First-principles data

PaSb₂, (100)-cut slab, ca. 9 Å thick, outermost antimony exchanged for phosphorus; r2SCAN; conduction band minimum below the vacuum level 4.24 eV